Simulation summary

With rev-vdW-DF2, we obtain for AlHI2 adsorbed on Al-terminated NiAl(100) (remark: this method missed its lab check on binding energies) a harmonic free energy of adsorption at 10 Pa (200 °C) of -1.59 eV, a harmonic free energy of adsorption at 10 Pa (300 °C) of -1.32 eV and a harmonic free energy of adsorption at 10 Pa (400 °C) of -1.06 eV. With HSE06 + transition-state theory with a kT/h prefactor, we obtain for an unsaturated bond on a Ga atom bonded to three As atoms, close to the interface of Al2O3 on In0.5Ga0.5As(110) (1.2 Å into the In0.5Ga0.5As from interface 1, the upper (110) face of In0.5Ga0.5As against Al2O3, total charge 0, reaction: Ga-H → bare Ga + H in a nearby bond) (remark: one path at one site in one model; the bonds that change differ from those named; an end point may not be fully relaxed; not checked against measurements) a log10 of the zero-point-corrected forward rate per second (at 125 °C) of -5.9, a log10 of the zero-point-corrected forward rate per second (at 400 °C) of 2.0, a log10 of the zero-point-corrected reverse rate per second (at 125 °C) of 7.6 and a log10 of the zero-point-corrected reverse rate per second (at 400 °C) of 10.0. With r2SCAN molecular dynamics, we obtain for one impact of a neutral 25 eV Ar atom on (0001) surface of α-quartz SiO2 bearing 9.7 geminal silanols per nm² (incident along the normal, aimed at a point 0.1 Å from the highest Si atom, on a line that passes 1.36 Å from O at the top and 1.42 Å from O 0.2 Å below the top, slab at 0 K) (remark: the total energy wasn't well conserved; one trajectory, not a mean) a kinetic energy of the atoms that stay (at the run's end, after 309 fs) of 7.11 eV, a gain in potential energy (at the run's end, after 309 fs) of 7.57 eV and an energy carried off by the damping that stands for the surrounding solid (at the run's end, after 309 fs) of 9.75 eV. With r2SCAN+rVV10, we obtain for an antipolar Pbca ZrO2 (100) slab in vacuum (6 cation layers) (indexed on a 10.1 × 5.3 × 5.1 Å cell, with 3 H2O taken up on each face per 27 Å² cell) (remark: not checked against measurements; the bare film is only metastable; some molecules are loosely bound and turn easily; sensitive to the arrangement of H) a change in ionisation energy from the bare film (from the bulk band edge, mean of both faces) of -1.28 eV. With r2SCAN+rVV10, we obtain for the band of the antisymmetric deformation of CH3 bonded to Si and W (mixed with the umbrella of CH3 bonded to N; the higher in wavenumber of 2 such; 2 modes per cell) at the reacting site after the step SiMe3(NMe2) → SiMe3* + NMe2* on clean W(110) surface (1.1 nm² cell) (remark: not checked against measurements; the product may have lower forms) an infrared intensity (per cell, field normal to the surface) of 0.3 km/mol. With DFT (r2SCAN), we obtain for interstitial H near the interface of SiO2 on relaxed Si0.75Ge0.25(001) (5.8 Å into the amorphous SiO2 from interface 2, bonded to 1 O at charge +1, bonded to 1 Si at charge -1) (remark: one site in one model; its depth differs with its charge; the same calculation in HSE06 missed its lab check) an effective correlation energy U (charge 0) of -1.22 eV. Calculations on a Ga atom (bonded to 3 N at 1.98 to 2.10 Å and 1 Ga at 2.67 Å; 1.8 Å from the defect's centre; 1.7 Å into the Al0.25Ga0.75N from the interface at the Ga face (0001) of GaN) at an N vacancy (charge -1; 1.0 Å into the Al0.25Ga0.75N from the interface at the Ga face (0001) of GaN) in a stack of epitaxial Al0.25Ga0.75N constrained to the in-plane lattice of its GaN(0001) substrate with PBEsol ΔSCF on HSE06 geometries (remark: atoms' shifts narrowly missed their lab check; one small model of the interface; the alloy is an ordered stand-in; includes this model's interface dipole) yield a core-level Ga 2p binding-energy shift (relative to the mean line inside the GaN without the defect) of -0.68 eV, an initial-state part of the Ga 2p shift (relative to the mean line inside the GaN without the defect) of -0.19 eV and a final-state (screening) part of the Ga 2p shift (relative to the mean line inside the GaN without the defect) of -0.49 eV. With transition-state theory with Eckart tunneling on PBE0-D3(BJ)//ωB97X-D3(BJ), we obtain for the gas-phase protolysis TaH2(NH2)Cp2 + NH3 → TaH(NH2)2Cp2 + H2 (remark: the same calculation in ωB97M-V missed its lab check on rates) a log10 of the rate constant in cm³ molecule⁻¹ s⁻¹ (100 °C, high-pressure limit) of -30.0, a log10 of the rate constant in cm³ molecule⁻¹ s⁻¹ (200 °C, high-pressure limit) of -26.4, a log10 of the rate constant in cm³ molecule⁻¹ s⁻¹ (300 °C, high-pressure limit) of -24.0 and a log10 of the rate constant in cm³ molecule⁻¹ s⁻¹ (400 °C, high-pressure limit) of -22.3. Calculations on the vapor-phase reaction of the amidinate Ir(Me-amd)(CO)2 with CH3OH yielding IrH(Me-amd)(CH3O)(CO)2 (Me-amd: N,N'-dimethylacetamidinate) with ωB97M-V//ωB97X-D3(BJ) yield a Eckart tunneling factor at the highest transition state (100 °C) of 4.3, a Eckart tunneling factor at the highest transition state (200 °C) of 2.3, a Eckart tunneling factor at the highest transition state (300 °C) of 1.7 and a Eckart tunneling factor at the highest transition state (400 °C) of 1.5. With r2SCAN ΔSCF, we obtain for an O atom (neighbours Ga at 1.87 Å (which has 4 O), In at 2.19 Å (6 O), In at 2.33 Å (6 O), In at 2.46 Å (7 O)) in amorphous In-Ga-O with In:Ga = 3:1 (defect-free, quenched sample 7) (remark: not checked against measurements; a learned potential made the glass) a core-level O 1s binding-energy shift (relative to its element's mean in the defect-free film) of 0.01 eV. Calculations on the gas-phase dissociative ionization e⁻ + ScCl2(NiPr2) → ScCl(NiPr2)⁺ (rearranged) + Cl + 2 e⁻ with r2SCAN-D4//ωB97X-D3(BJ) (remark: not checked against measurements) yield a thermochemical threshold energy at 0 K of 10.92 eV. Calculations on the aqueous cleavage of the B-O bond of BF2-OSi(OH)3 (a cluster model of borosilicate glass) by F⁻ with NH4⁺ (3 further explicit waters, etchant at 1 mol/L, its parts already together, associative path) with ωB97M-V/SMD//B3LYP-D4 (remark: this method missed its lab check; the change with temperature is unreliable) yield a Gibbs energy barrier at 80 °C (largest rise from the reactants or any minimum reached first, even off the path) of 108.0 kJ/mol and a log10 of the Eyring rate per bond in s⁻¹ (80 °C, 1 mol/L of preassociated etchant) of -3.1. With r2SCAN with a full core hole, we obtain for an O atom (neighbours Ga at 1.86 Å (which has 4 O), In at 2.13 Å (4 O), In at 2.19 Å (5 O); 1.49 Å from the defect) at an O vacancy (charge +2; the missing O was bonded to 2 In and 1 Ga; nearest metals Ga at 1.8 Å, In at 2.4 Å, In at 2.6 Å, Zn at 3.2 Å and In at 3.5 Å) in a-InGaZnO (In:Ga:Zn = 5:1:6) (remark: such values missed their lab check; a learned potential made the glass) a shift of the onset of the O K-edge absorption (relative to the same atom without the defect) of 0.29 eV and a shift of the centroid of the O K-edge absorption (relative to the same atom without the defect) of -0.30 eV. With DD-PBE0 on HSE06 geometries, we obtain for the (Hf_Al + Ge_Al) complex in wurtzite aluminum nitride (charge +1, spin 1/2, about C1 symmetry, nucleus: Al with 4 N at 1.87 to 1.90 Å, 3.15 Å from the atom with the most spin) (remark: this charge is never the stable one) a quadrupole coupling eQVzz/h of ²⁷Al of -2.80 MHz and a net spin on the atom (in its Voronoi cell) of 0.010 electrons. Calculations on N on O's site in HfSiO4 (I41/amd) (net spin 2 μB at charge +3 and 1 μB at charge +2, in a metastable form at charge +2) with HSE06 + one-dimensional multiphonon theory (remark: one charge is never the lowest (negative U); the same atoms are lower as another defect; the spin is unsure; the repulsion is overstated; such values missed their lab check badly, and real capture can be far faster) yield a direct multiphonon capture cross-section at 300 K (hole capture at charge +2) of 2.6e-21 cm², a direct multiphonon capture cross-section at 150 K (hole capture at charge +2) of 2.8e-23 cm², a direct multiphonon capture cross-section at 450 K (hole capture at charge +2) of 2.1e-20 cm², a direct multiphonon capture coefficient at 300 K (hole capture at charge +2) of 1.6e-14 cm³/s and an activation energy of the capture cross-section near 300 K (hole capture at charge +2) of 0.14 eV. With RPBE//rev-vdW-DF2, we obtain for the reaction cyclo[C(CH3)(CHC(CH3)(O))OSi]* → SiC(CH3)(CHC(CH3)(O))(O)* on Rh(100) (remark: further bonds break past the saddle) an activation barrier from the adsorbed reactant of 2.24 eV. With PBEsol on r2SCAN geometries, we obtain for Li_i migration in niobium mononitride (P-6m2, no. 187) (remark: not checked against measurements) a migration barrier (in all three dimensions) of 4.96 eV and a solution energy at the highest saddle (against bulk Li) of 7.62 eV. Calculations on the reaction Sn-O + H2 → Sn-H + H-O of one molecule with one Sn-O bond in a-ZnSnO3 (at one 2 Å bond picked as typical, with the attacked Sn bonded to 5 O, and the leaving O to 2 Sn and 1 Zn at angles of 126° and 132° to the bond, in the product) with r2SCAN+rVV10 (remark: a learned potential made the glass; reducing the cations instead may be far more favourable; the attacked bond doesn't fully break) yield a distance from the attacked Sn to the leaving O of 2.19 Å, a distance from the attacked Sn to the molecule's attacking H of 1.79 Å, a distance from the molecule's attacking H to the transferred H of 2.10 Å and a distance from the leaving O to the transferred H of 1.01 Å. Calculations on a C atom (bonded to 3 H and N; one of 2 alike) of intact adsorbed SiH3(NMe2) on bare MgO(100) surface (coverage 0.71 per nm²) with PBEsol ΔSCF on r2SCAN+rVV10 geometries (remark: its lab check passed, but had no case like this) yield a core-level C 1s binding energy (from the vacuum level of the adsorbate-free surface, calibrated to one measured line) of 289.99 eV. With hybrid DFT (HSE06), we obtain for a Si dangling bond (backed by two C and one N) with an added S near the nitrided SiO2/4H-SiC(11-20) interface (0.7 Å into the 4H-SiC from interface 2) (remark: one site in one model) a net spin moment (charge state -1) of 0.00 μB, a length of the S atom's shortest bond, to Si (charge state -1) of 1.984 Å and an intrinsic atomic orbital (IAO) charge of the S atom (charge state -1) of -0.67 e. With r2SCAN+rVV10 on rev-vdW-DF2 geometries, we obtain for an ordered monolayer of the phosphonic acid C11H25O4P (R-PO(OH)2 → RPO3H* + ½ H2, R = 11-hydroxyundecyl) on bare TiN(100) (3.2 molecules per nm², 2 per cell) (remark: not checked against measurements) a reaction energy per molecule (from the uncoated surface and the gas, negative if favourable) of -4.25 eV and a work function of the uncoated surface of 2.79 eV. With r2SCAN on HSE06 geometries, we obtain for Al on Ti's site next to F on O's site in rutile TiO2 (P42/mnm) (charge +1, spin 1/2, about C1 symmetry, nucleus: F with 1 Al at 1.92 Å and 2 Ti at 2.16 to 2.21 Å, part of the defect, 2.78 Å from the atom with the most spin) a net spin on the atom (in its Voronoi cell) of -0.001 electrons. Calculations on an O atom (bonded to 3 Ga at 1.82 to 2.00 Å) in amorphous Ga-Zn-O with Ga:Zn = 2:1 (defect-free, quenched sample 8) with LAK on r2SCAN geometries (remark: such values missed their lab check; a learned potential made the glass; the sign means little, as η is near 1) yield a quadrupole coupling C_Q of ¹⁷O of -4.41 MHz. With HSE06 on r2SCAN geometries, we obtain for a Zn atom (bonded to 3 O and 1 H; to 4 O without the defect; 1.83 Å from the defect) at an O vacancy holding one H (charge +1; as H on metal; the missing O was bonded to 4 Zn; nearest metals Zn at 1.9 Å, Zn at 1.9 Å, Zn at 2.0 Å, Zn at 2.5 Å and Zn at 3.5 Å) in amorphous In-Zn-O with In:Zn = 1:2 (remark: such values missed their lab check; a learned potential made the glass) a quadrupole coupling C_Q of ⁶⁷Zn of -25.0 MHz. Calculations on the (S_Ge + Al_Ge) complex in germanium-I (at the measured lattice, charge 0, spin 1/2, about C3v symmetry, nucleus: Ge with 4 Ge at 2.45 to 2.46 Å, 9.78 Å from the atom with the most spin, mean of 3 alike) with PBEsol on HSE06 geometries (remark: the cell is far too small for this state; sensitive to the k-mesh) yield a net spin on the atom (in its Voronoi cell) of 0.005 electrons. With LAK on r2SCAN geometries, we obtain for a Ga atom (bonded to 4 O; 3.69 Å from the defect) at an O vacancy holding one H (charge -1; as H on metal; the missing O was bonded to 2 In and 2 Ga; nearest metals Ga at 1.6 Å, Ga at 1.7 Å, In at 2.5 Å, In at 2.9 Å and In at 3.5 Å) in a-InGaZnO (In:Ga:Zn = 3:2:1) (remark: such values missed their lab check; a learned potential made the glass; metals trap two of the electrons, and in HSE06 such forms are almost never as stable as charge +1; includes a lasting rearrangement of the glass) a quadrupole coupling C_Q of ⁷¹Ga of 19.1 MHz. With DFT (r2SCAN), we obtain for Hf0.75Zr0.25O2:Sc (Pca2₁, 6.25% cation-site substitution, 1.56% of O sites vacant for charge balance) (stress-free, one quasi-random Hf23Zr7Sc2O63 cell, uniform polarization reversal through the tetragonal structure) (remark: the same calculation in r2SCAN+rVV10 missed its lab check; real films switch at far lower fields) an intrinsic coercive field from the path's steepest slope (forward) of 13.4 MV/cm and an intrinsic coercive field from the path's steepest slope (backward) of 13.1 MV/cm. With HISS + one-dimensional multiphonon theory with HSE06 coupling, we obtain for Cu on Si's site in zinc-blende SiGe (F-43m) (an ordered alloy, net spin 1 μB at charge 0 and 0 μB at charge -1) (remark: the spin is unsure; a lower electronic state was found; the carrier changes its orbital on the way; from an extrapolated curve; other routes probably dominate; such values missed their lab check badly, and real capture can be far faster) a direct multiphonon capture cross-section at 300 K (hole capture at charge -1) of 4e-17 cm². With r2SCAN on r2SCAN+rVV10 geometries, we obtain for the reaction C=C + NH3 → C(NH2)-CH of one molecule with one C=C bond in amorphous hydrogenated carbon (a-C:H) containing 36 at.% hydrogen (C96H54 model) (mean over 3 typical bonds) (remark: the same calculation in r2SCAN+rVV10 missed its lab check on reaction energies; the glass is a bond-switching model) a reaction energy (from the free gas and the empty glass, negative if favourable) of 1.39 eV. Calculations on an O atom (bonded to 4 In at 2.16 to 2.26 Å) in a-InGaZnO (In:Ga:Zn = 2:1:2) (defect-free, quenched sample 5) with LAK on r2SCAN geometries (remark: such values missed their lab check; a learned potential made the glass; the sign means little, as η is near 1) yield a quadrupole coupling C_Q of ¹⁷O of -2.51 MHz. Calculations on the recoil ejection of H from the surface of rearranged form of amorphous HfO2 with F, then modified (added HF: 5.0 per nm²) (kick along the outward normal to the H atom, which has 1 H-F bond to the surface and lies 2.36 Å below the highest atom, 1.19 nm² cell at 0 K) with r2SCAN molecular dynamics (remark: not checked against measurements; a learned potential made the glass; from the kinematics of one elastic head-on hit from behind, so not a sputtering threshold) yield a minimum He ion energy to give the threshold recoil of 9.85 eV, a minimum Ne ion energy to give the threshold recoil of 34.9 eV, a minimum Ar ion energy to give the threshold recoil of 65.9 eV, a minimum Kr ion energy to give the threshold recoil of 135 eV, a minimum Xe ion energy to give the threshold recoil of 209 eV and a minimum electron energy to give the threshold recoil of 2.90 keV. With rev-vdW-DF2, we obtain for the reaction RuCp2* → Ru(Cp)* + (Cp)* on Ru(10-15) precovered with 8.9 NH per nm² (1.69 nm² cell) (remark: this method missed its lab check on clean surfaces' barriers) an activation barrier from the adsorbed reactant of 1.38 eV and an energy of the transition state relative to the gas-phase reactant of 0.55 eV.